DFT results

C26H42N4 [P-1]
functional: r²SCAN + SOC
spin-splitting energy ΔE (VB): 0.00 meV
VB spin-splitting coefficient α: 0.00 eV Å
conduction-band spin splitting: 0.00 meV
k-linear conduction-band spin-splitting coefficient: 0.00 eV Å

Ir1 La5 S4 [I4/m]
functional: r²SCAN+rVV10
ε2 at 3 eV excluding the intraband (Drude) term: 8.9
ε2 at 5 eV excluding the intraband (Drude) term: 6.2

Au1 Sn2 [R-3m]
functional: r2SCAN
heat of formation: 0.0 eV per atom
experimental value: Au1 Sn2 (ε, Pbca): formation enthalpy = -42.43 kJ/mol (273 K)

O7 Ti3 Tl2 [P21/m]
functional: r2SCAN
average volume per atom: 15 A^3/atom

LiTlHg2I6 [R-3]
functional: r²SCAN+rVV10
electric field gradient Vzz at Li: 0.00 ×10²¹ V/m²
electric field gradient Vzz at Tl: 0.32 ×10²¹ V/m²
thallium electric field gradient (EFG) asymmetry parameter: 0.00
electric field gradient Vzz at I: 54.4 ×10²¹ V/m²
iodine electric field gradient (EFG) asymmetry parameter: 0.35
magnitude of e²qQ/h at the I site: 906 MHz

F6 Mg1 Ru1 [R-3]
functional: r2SCAN
Pugh ratio (K/G): 0.96
longitudinal wave velocity: 4.16 km s⁻¹
speed of sound (transverse waves): 2.74 km s⁻¹
average acoustic velocity: 3.00 km s⁻¹
θD: 385 K
lower limit of lattice thermal conductivity: 1.0 W/(m·K)

As3 In2 Rb2 [C2/m]
functional: r²SCAN+rVV10
average volume per atom: 31 A^3/atom

Mo3 N2 [R-3m]
functional: r2SCAN
mean Bader atomic volume of molybdenum: 12.7 Å^3
mean Bader atomic volume of nitrogen: 8.9 Å^3

Ba3 Ge2 O8 Sn1 [P-3m1]
functional: r2SCAN
Pugh ratio (K/G): 2.85
longitudinal wave velocity: 4.40 km s⁻¹
speed of sound (transverse waves): 2.15 km s⁻¹
average acoustic velocity: 2.42 km s⁻¹
θD: 281 K
lower limit of lattice thermal conductivity: 0.74 W/(m·K)

Bi1 Cu1 Sr1 Te3 [P21/m]
functional: r²SCAN + SOC
spin-splitting energy ΔE (VB): 0.00 meV
VB spin-splitting coefficient α: 0.00 eV Å
conduction-band spin splitting: 0.00 meV
k-linear conduction-band spin-splitting coefficient: 0.00 eV Å

GaAsO3 [Cm]
functional: r2SCAN
remark: elastically unstable
C44: 60.9 GPa
C55: 73.7 GPa
C66: -7.8 GPa
C15: 11.6 GPa
C25: 35.5 GPa
C35: 40.2 GPa

Cr2 Nb1 O24 P6 V3 [P1]
functional: r²SCAN+U
average volume per atom: 12 A^3/atom